Formula; System; Method; Remark; Result
low-density amorphous InGaZnO4 (4.75 g/cm³); "Zn atom (bonded to 4 O; 3.88 Å from the defect) at interstitial H (charge +1; as a hydroxyl; nearest metals Ga at 2.4 Å, Ga at 2.6 Å, Zn at 2.7 Å, Zn at 2.9 Å and In at 3.2 Å)"; HSE06 on r2SCAN geometries; "such values missed their lab check; a learned potential made the glass"; C_Q(⁶⁷Zn) 15.7 MHz
amorphous In-Zn oxide (In:Zn = 1:3); "Zn atom (bonded to 4 O; 2.67 Å from the defect) at interstitial H (charge -1; as H on metal; nearest metals In at 2.0 Å, In at 2.1 Å, Zn at 2.4 Å, Zn at 2.6 Å and Zn at 2.7 Å)"; LAK on r2SCAN geometries; "such values missed their lab check; a learned potential made the glass; usually not the lowest form at this charge"; C_Q(⁶⁷Zn) 23.2 MHz
amorphous 1:3:6 indium-gallium-zinc oxide; "Zn atom (bonded to 5 O; 3.74 Å from the defect) at interstitial H (charge -1; as a hydroxyl; nearest metals Zn at 2.4 Å, Zn at 2.4 Å, Zn at 2.6 Å, Ga at 2.7 Å and Ga at 2.8 Å)"; r2SCAN; "such values missed their lab check; a learned potential made the glass; metals trap two of the electrons, and in HSE06 such forms are almost never as stable as charge +1; includes a lasting rearrangement of the glass"; "C_Q(⁶⁷Zn) 10.9 MHz; asymmetry parameter η of the electric field gradient tensor 0.88"
amorphous 1:3:2 indium-gallium-zinc oxide; "Zn atom (bonded to 4 O; 3.52 Å from the defect) at an O vacancy holding one H (charge +1; as H on metal; the missing O was bonded to 3 Ga; nearest metals Ga at 1.7 Å, Ga at 1.9 Å, Ga at 2.0 Å, Zn at 3.5 Å and Zn at 3.5 Å)"; HSE06 on r2SCAN geometries; "such values missed their lab check; a learned potential made the glass; the sign means little, as η is near 1"; C_Q(⁶⁷Zn) -6.7 MHz
amorphous 5:1:3 indium-gallium-zinc oxide; Zn atom (bonded to 4 O at 1.86 to 2.23 Å), quenched sample no. 4, free of defects; r2SCAN with semicore states; "such values missed their lab check; a learned potential made the glass"; C_Q(⁶⁷Zn) 38.9 MHz
amorphous 1:1:4 indium-gallium-zinc oxide; "Zn atom (bonded to 4 O; 3.31 Å from the defect) at an O vacancy holding one H (charge +1; as H on metal; the missing O was bonded to 1 In and 3 Zn; nearest metals Zn at 1.7 Å, Zn at 1.9 Å, In at 2.2 Å, Zn at 2.5 Å and Ga at 3.6 Å)"; r2SCAN; "such values missed their lab check; a learned potential made the glass"; "C_Q(⁶⁷Zn) -18.4 MHz; asymmetry parameter η of the electric field gradient tensor 0.82"
amorphous oxide of Ga and Zn in the atomic ratio 1:2; "Zn atom (bonded to 3 O; to 4 O without the defect; 2.36 Å from the defect) at an O vacancy (charge +2; the missing O was bonded to 1 Ga and 3 Zn; nearest metals Ga at 2.1 Å, Zn at 2.2 Å, Zn at 2.4 Å, Zn at 3.1 Å and Zn at 3.1 Å)"; r2SCAN; "such values missed their lab check; a learned potential made the glass"; "C_Q(⁶⁷Zn) 52.5 MHz; asymmetry parameter η of the electric field gradient tensor 0.69"
amorphous oxide of In and Zn in the atomic ratio 1:1; "Zn atom (bonded to 4 O; 3.46 Å from the defect) at an O vacancy holding one H (charge +1; as H on metal; the missing O was bonded to 2 In and 1 Zn; nearest metals Zn at 1.9 Å, In at 1.9 Å, In at 2.1 Å, Zn at 3.4 Å and Zn at 3.5 Å)"; HSE06 on r2SCAN geometries; "such values missed their lab check; a learned potential made the glass"; C_Q(⁶⁷Zn) 24.2 MHz
amorphous 1:1:2 indium-gallium-zinc oxide; "Zn atom (bonded to 4 O and 1 H; to 4 O without the defect; 1.70 Å from the defect) at an O vacancy holding one H (charge +1; as H on metal; the missing O was bonded to 1 In and 2 Zn; nearest metals Zn at 1.8 Å, Zn at 1.9 Å, In at 2.8 Å, Zn at 2.8 Å and Zn at 3.3 Å)"; HSE06 on r2SCAN geometries; "such values missed their lab check; a learned potential made the glass"; C_Q(⁶⁷Zn) 29.6 MHz
amorphous 3:1:2 indium-gallium-zinc oxide; Zn atom (bonded to 4 O at 1.98 to 2.01 Å), quenched sample no. 2, free of defects; r2SCAN with semicore states; "such values missed their lab check; a learned potential made the glass"; C_Q(⁶⁷Zn) -16.9 MHz
amorphous In-Zn oxide (In:Zn = 1:5); "Zn atom (neighbours O at 1.96, 2.02 and 2.03 Å; H at 1.66 Å; nearest metal Zn at 2.83 Å; 1.66 Å from the defect) at an O vacancy holding one H (charge +1; as H on metal; the missing O was bonded to 4 Zn; nearest metals Zn at 2.0 Å, Zn at 2.1 Å, Zn at 2.2 Å, Zn at 2.6 Å and Zn at 3.6 Å)"; r2SCAN; "such values missed their lab check; a learned potential made the glass; includes a lasting rearrangement of the glass"; "C_Q(⁶⁷Zn) -18.7 MHz; asymmetry parameter η of the electric field gradient tensor 0.89"
amorphous 2:1:1 indium-gallium-zinc oxide; "Zn atom (bonded to 4 O; 3.48 Å from the defect) at interstitial H (charge +1; as a hydroxyl; nearest metals Zn at 2.5 Å, In at 2.5 Å, In at 2.6 Å, Ga at 2.7 Å and In at 3.1 Å)"; LAK on r2SCAN geometries; "such values missed their lab check; a learned potential made the glass"; C_Q(⁶⁷Zn) -24.7 MHz
amorphous 4:2:3 indium-gallium-zinc oxide; "Zn atom (bonded to 5 O; 3.22 Å from the defect) at interstitial H (charge +1; as a hydroxyl; nearest metals Ga at 2.3 Å, Zn at 2.4 Å, Ga at 2.8 Å, In at 3.1 Å and Zn at 3.2 Å)"; HSE06 on r2SCAN geometries; "such values missed their lab check; a learned potential made the glass"; C_Q(⁶⁷Zn) -17.8 MHz
amorphous oxide of In and Zn in the atomic ratio 2:1; "Zn atom (bonded to 4 O; to 5 O without the defect; 3.62 Å from the defect) at interstitial H (charge -1; as H on metal; nearest metals Zn at 1.6 Å, In at 2.1 Å, In at 3.1 Å, In at 3.6 Å and Zn at 3.6 Å)"; HSE06 on r2SCAN geometries; "such values missed their lab check; a learned potential made the glass; usually not the lowest form at this charge"; C_Q(⁶⁷Zn) 31.7 MHz